Simulation summary

Within r2SCAN, orthorhombic ScMoSi in Pnma is found to have a formation enthalpy of -0.66 eV per atom.